| compound | space group | theory | remark | hole effective mass (harmonic mean over directions) [mₑ] |
|---|---|---|---|---|
| NaRuF6 | P312, No. 149 | DFT-PBEsol | doubtful | 6.022 |